DFT results

crystal  case  theory  remark  ΔG⦵ at 25 °C [kJ mol⁻¹]
aqueous conversion of [Ta(C2H3O2)(OH)5]⁻ (octahedral, singlet, ligand bound by 1 carboxyl O) to [Ta(C2H3O2)(OH)5]⁻ (pentagonal bipyramidal, singlet, ligand bound by 2 carboxyl O)  ligand, in any protonation state: acetate  ωB97M-V/SMD//B3LYP-D4 with no outer waters  not checked against measurements  3.9
the aqueous conversion of [Ge(C2H4NO2)(OH)3] (trigonal bipyramidal, singlet, ligand bound by 1 O on N and 1 carbonyl O, protonated at amide N) to [Ge(C2H4NO2)(OH)3(H2O)] (octahedral, singlet, ligand bound by 1 O on N and 1 carbonyl O, protonated at amide N)  balanced by liquid water; ligand, in any protonation state: acetohydroxamate  PBE0-D3(BJ)/SMD//B3LYP-D4 with no outer waters  not checked against measurements  28.1
aqueous conversion of [Mn(HO2)3(H2O)3]⁻ (octahedral, sextet, ligand bound by 2 O and 1 OH, protonated at O ×2 and coordinated O) to [Mn(HO2)3(H2O)2]⁻ (trigonal bipyramidal, sextet, ligand bound by 3 O, protonated at O ×3)  balanced by liquid water; ligand, in any protonation state: peroxide  ωB97M-V/SMD//B3LYP-D4 with 12 explicit outer waters and a learned potential's vibrations  not checked against measurements; unsure by about 10 kJ/mol  4.0
aqueous conversion of [Cu(C4H13N3)(H2O)]⁺ (tetrahedral, singlet, ligand bound by 3 amine N) to [Cu(C4H13N3)(H2O)]⁺ (T-shaped, singlet, ligand bound by 2 amine N)  ligand, in any protonation state: diethylenetriamine  ωB97M-V/SMD//B3LYP-D4 with 12 explicit outer waters and a learned potential's vibrations  not checked against measurements; unsure by about 10 kJ/mol  4.0